DFT results

r2SCAN+U+rVV10 predicts that NiZrSnO6 (P321) has an E_form of -2.1 eV atom⁻¹.
r2SCAN+rVV10 gives a (001)-oriented Rb2KI2 surface (P4/nmm) a surface energy σ of 0.1 J/m².